DFT results

formula, case, method, remark, result
hydroxylated (-111) surface of monoclinic HfO2 with 2.3 terminal and 2.3 bridging OH groups per nm², "Hf atom (in HfI2; bonded to 2 I, and to 3 O of the surface) of the adsorbed product of the step O-H* + O-HfI3* → (O)2HfI2* + HI (earlier: HfI4 binds at O-H and loses I as HI), coverage 0.76 per nm²", r2SCAN ΔSCF on r2SCAN+rVV10 geometries, "its lab check passed, but had no case like this; the product may have lower forms; less sure for a transition metal in a compound", core-level Hf 4f7/2 binding-energy shift (relative to the substrate's own line) -0.26 eV; initial-state part of the Hf 4f7/2 shift (relative to the substrate's own line) -0.19 eV; final-state (screening) part of the Hf 4f7/2 shift (relative to the substrate's own line) -0.07 eV
"silanol-terminated SiO2 (α-cristobalite, (101) face) with 4.9 single ≡Si–OH sites per nm²", "Hf atom (in C4H11HfO3; bonded to 3 O, and to 2 O of the surface) of the adsorbed product of the step O-Hf(OEt)3* + H2O → O-Hf(OH)(OEt)2* + EtOH (earlier: Hf(OEt)4 monomer binds at O-H and loses OEt as EtOH), coverage 0.61 per nm²", PBEsol ΔSCF on r2SCAN+rVV10 geometries, not checked against measurements; the product may have lower forms; less sure for a transition metal in a compound, core-level Hf 4f7/2 binding-energy shift (relative to Hf bonded to 4 O in gaseous Hf(OEt)4) 0.87 eV